Computed values

compound & system & functional & remark & stable charge state at the VBM of 4H-SiC [e] & lowest-formation-energy charge state at the 4H-SiC conduction band minimum [e] \\
\hline
C on Si's site near the interface of nitrided SiO2 on the polar faces of 4H-SiC & 0.7 Å into the 4H-SiC from interface 1, the Si face, (0001), of 4H-SiC against nitrided SiO2, at a site bonded to 3 C + 1 N & r²SCAN & one site in one model; shallow levels aren't counted & 1 & -1 \\